bare W(110), reaction Ru(tmm)(CO)3 → C7H5O3Ru* + H* (by C-H scission; Ru(tmm)(CO)3 = tricarbonyl(trimethylenemethane)ruthenium) at a full inhibitor layer of trimethoxy(propyl)silane (bound by Si(nPr)(OMe)3 → SiC5H13O2* + CH2O* + ½ H2; 2.0 per nm²), less one molecule per cell,, 1.48 nm² cell | rev-vdW-DF2//r2SCAN+rVV10 (remark: not checked against measurements; the reference layer relaxed to a lower form) | apparent barrier (transition state vs. separated reactants): -3.84 eV | barrier height measured from the adsorbed state: 0.16 eV | shift of the transition-state energy by the inhibitor, inhibited less uninhibited surface, each at its best site: 1.16 eV | reaction energy with the products still adsorbed, referenced to the separated reactants: -4.66 eV
oxygen-deficient Pb-doped rutile TiO2 (2 Ti-site Pb and 2 O vacancies in 8 f.u.), lowest arrangement found, stress-free, space group Cm, the ideal rutile cell's axes a ≤ b | GGA-PBEsol (remark: not checked against measurements; the rutile cell is probably only metastable; the rutile cell is partly reconstructed) | unit-cell edge length a: 4.636 Å | b: 4.636 Å | unit cell parameter c: 3.042 Å | volume per formula unit: 32.64 Å3 | largest absolute difference between a cell angle and 90°: 3.1 °
an O vacancy with added H near the interface of amorphous SiO2 on amorphous InGaZnO4 (model 2), 3.2 Å into the amorphous InGaZnO4 from interface 1 | HISS (remark: one site in one model; one charge is only metastable; the passivant doesn't stay bonded at the defect; includes a wider rearrangement of the stack; an unsure charge correction; the same calculation in HSE06 missed its lab check) | +3/+2 CTL referenced to the VBM of amorphous InGaZnO4: 4.61 eV
ZnMe2 adsorbed on a free monolayer of MoS2, coverage 0.72 per nm², intact | ωB97M-V//r2SCAN+rVV10 (remark: not checked against measurements) | ΔE_ads (negative means binding): -0.39 eV
SiH4 adsorption on GaN(0001) with F coverage of three quarters relative to the top Ga atoms, coverage 0.95 per nm², reacted: split into SiH3 (on F) and H (on Ga), 1 Si-H bond opened | HSE06-D3//r2SCAN+rVV10 (remark: not checked against measurements; the slab has an unscreened polarization field; other products may be lower) | E_ads for reactive adsorption from the gas phase (negative if exothermic): -1.48 eV
adsorbate-free Mo(110), N atom (bonded to N, and to 3 Mo of the surface) of intact adsorbed N2O, coverage 0.89 per nm² | r2SCAN ΔSCF on r2SCAN+rVV10 geometries (remark: at best metastable, as a reacted form is lower) | N 1s binding energy (referenced to the Fermi level, calibrated to one measured line): 397.84 eV
an isolated pair of neutral Al and Hg atoms, lowest electronic state found, relative to the separate atoms | scalar-relativistic PBE0 (remark: not checked against measurements) | interatomic potential energy U(r) at r = 0.6 Å: 852.9 eV | interatomic potential energy U(r) at r = 0.7 Å: 509.8 eV | interatomic potential energy U(r) at r = 0.8 Å: 319.9 eV | interatomic potential energy U(r) at r = 0.9 Å: 204.7 eV | interatomic potential energy U(r) at r = 1 Å: 130.1 eV | interatomic potential energy U(r) at r = 1.1 Å: 83.55 eV
wurtzite-phase Al0.75Sc0.25N in which 4.17% of the anions are replaced by carbon and 4.17% by oxygen, stress-free, one quasi-random Al36Sc12C2N44O2 cell | GGA-PBEsol (remark: not checked against measurements) | unit-cell edge length a: 3.244 Å | c lattice parameter: 4.937 Å
CH3CHC(O)CHCCC(ads) on Ir(211) | rev-vdW-DF2 (remark: this method missed its lab check) | energy of formation from CH4(g), H2O(g) and H2(g): 6.84 eV
interstitial F in amorphous In-Ga-Zn oxide (In:Ga:Zn = 5:1:6), at a site where it rests at charge -1 as a fluoride ion, with F bonded to Zn at 1.95 Å, Zn at 2.10 Å, Zn at 2.32 Å, Fermi level at the conduction band minimum, against ½F2 | DD-PBE0 (remark: a learned potential made the glass; not checked against measurements; one site in one model) | formation energy of the defect in the -1 charge state: -3.27 eV
alpha-aluminium oxide, point defect Rh_Al, net spin 1 μB at charge +1 and 0 μB at charge 0 | HSE | offset ΔQ of the potential energy curve minima for charge states +1 and 0: 0.82 amu^½ Å | max. atomic displacement, +1/0: 0.06 Å
amorphous phase of In-Ga-Zn-O with 4:2:3 cation stoichiometry, O atom (bonded to 2 In and 2 Zn; 3.40 Å from the defect) at interstitial H (charge -1; as a hydroxyl; nearest metals Ga at 2.3 Å, Zn at 2.5 Å, Zn at 2.5 Å, Zn at 2.5 Å and Ga at 2.6 Å) | r²SCAN (remark: such values missed their lab check; a learned potential made the glass; it may ionize in a larger cell; metals trap two of the electrons, and in HSE06 such forms are almost never as stable as charge +1) | ¹⁷O NMR quadrupolar coupling parameter C_Q: -2.10 MHz | asymmetry parameter η of the electric field gradient tensor: 0.61